DFT results

| compound | space group | case | method | remark | result |
|---|---|---|---|---|---|
| Cr(NH$_3$)F$_3$ | Aem2, orthorhombic | - | r2SCAN+U+rVV10 | - | energy above hull 0.0 meV/atom; density 2.93 g/cm³ |
| Ra$_3$PbS$_4$ | Pmmm, orthorhombic | - | r2SCAN+rVV10 | - | electron density of states mass 1.2 m_e; effective density of conduction states at 300 K 3.3e+19 per cm³; distance to the next conduction band 1.10 eV; hole mass 0.78 m_e; hole density of states mass 1.3 m_e; effective density of valence states at 300 K 3.5e+19 per cm³ |
| TaVMn$_2$ | P4/mmm, tetragonal | - | r2SCAN | metallic, and in good metals electrons carry most of the heat | bulk over shear modulus 2.02; longitudinal sound speed 6.18 km/s; transverse sound speed 3.37 km/s; mean sound speed 3.76 km/s; Debye temperature 477 K; minimum lattice thermal conductivity 1.3 W/(m K) |
| Ta$_4$CuSi | I422, tetragonal | - | r2SCAN | - | theoretical band gap 0.00 eV |
| Y$_8$Si$_3$SeS$_4$ | R$\bar{3}$m, rhombohedral | - | r2SCAN | - | permittivity at 633 nm (ε1) 4.4; permittivity at 633 nm (ε2) 9.2 |
| In$_4$Sn$_4$Bi | I4/mmm, tetragonal | - | r2SCAN | - | reflectance (450 nm) 86 %; reflectance (550 nm) 86 %; reflectance (633 nm) 85 %; reflectance (650 nm) 85 % |
| Ba$_2$Pt$_4$In$_3$ | Cmce, orthorhombic | - | r2SCAN | - | plasma frequency 3.20 eV; rms Fermi velocity 4.85 ×10⁵ m/s; resistivity times mean free path 25.1 ×10⁻¹⁶ Ω m²; lowest plasma frequency 3.07 eV; highest plasma frequency 3.43 eV; resistivity times mean free path along best axis 22.5 ×10⁻¹⁶ Ω m² |
| Gd$_3$OsAl$_3$Ge$_2$ | P$\bar{6}$2m, hexagonal | - | r2SCAN | - | net moment 2.38 μB/atom |
| Cs$_2$BiInBr$_6$ | P2$_1$/c, monoclinic | - | r2SCAN+rVV10 | - | distance to the next valence band 0.43 eV |
| W$_2$Fe$_3$Ir$_4$ | C2/m, monoclinic | - | r2SCAN | - | electrons per atom (filled shells, W 5d) 4.9; band centre from the Fermi level (filled shells, W 5d) -3.46 eV; electrons per atom (filled shells, Fe 3d) 6.6; band centre from the Fermi level (filled shells, Fe 3d) -3.02 eV; electrons per atom (filled shells, Ir 5d) 7.9; band centre from the Fermi level (filled shells, Ir 5d) -3.67 eV |
| Nb$_3$IrPt$_2$ | P4/mmm, tetragonal | - | r2SCAN | - | states at Fermi level with spin-orbit coupling 0.61 per eV per atom; cohesive energy with spin-orbit coupling 6.63 eV/atom |
| YHfF$_7$ | P2$_1$, monoclinic | - | r2SCAN | - | bulk modulus 54 GPa |
| CaMn2O4 | Cmcm | - | r2SCAN+U | - | net moment 0.00 μB/atom |
| NaTbS$_2$ | R$\bar{3}$m, rhombohedral | - | r2SCAN | - | shear modulus 33.2 GPa; Young's modulus 81.3 GPa; Poisson ratio 0.22; density 4.47 g/cm³; hydrostatic bulk modulus 47.8 GPa; universal anisotropy index 0.40 |
| Ti$_6$RuZn$_5$ | Cmmm, orthorhombic | 99Ru Mössbauer spectrum | r2SCAN | - | isomer shift against Ru metal (Ru) 0.23 mm/s; quadrupole coupling (Ru) -0.13 mm/s; field gradient Vzz (Ru) -1.70 ×10²¹ V/m²; field gradient's asymmetry (Ru) 0.85 |
| Na4SeO5 | I4 | - | r2SCAN | - | energy above hull 10 meV/atom; cohesive energy 3.58 eV/atom; density 3.43 g/cm³ |
| Pd$_4$GaSn$_2$ | P1, triclinic | - | r2SCAN | - | resistivity times mean free path along worst axis 22.5 ×10⁻¹⁶ Ω m² |
| Y$_3$Fe$_8$Ni | R$\bar{3}$m, rhombohedral | - | r2SCAN | - | magnetisation 1.15 T; spin polarisation at Fermi level -35 % |
| FeIn2TeSe3 | P1 | - | r2SCAN+rVV10 | - | distance to the next valence band of its spin 0.68 eV |
| BaAs$_2$Te$_2$Se$_6$ | P$\bar{1}$, triclinic | - | r2SCAN+rVV10 | - | mean electron mass 0.68 m_e |
| RbNaSrCl$_4$ | P2$_1$/m, monoclinic | - | r2SCAN+rVV10 | - | electrons per atom (filled shells, Rb 4p) 6.0; band centre from the valence band top (filled shells, Rb 4p) -8.62 eV; electrons per atom (filled shells, Cl 3p) 5.8; band centre from the valence band top (filled shells, Cl 3p) -0.96 eV |
| AgGa$_5$ | P4/mmm, tetragonal | - | r2SCAN | - | states at the Fermi level 0.37 per eV per atom |
| LaSeS | P2$_1$/c, monoclinic | - | r2SCAN | - | field gradient Vzz (S) -3.10 ×10²¹ V/m²; field gradient's asymmetry (S) 0.56; quadrupole coupling size (S) 5.20 MHz; highest NQR line (S) 2.73 MHz |
| CaPt2O4 | P42/mmc | - | r2SCAN | - | interband ε2 (0.5 eV) 46; interband ε2 (0.75 eV) 39; interband ε2 (1 eV) 12; interband ε2 (1.25 eV) 4.9; interband ε2 (1.5 eV) 2.9; interband ε2 (2 eV) 2.7 |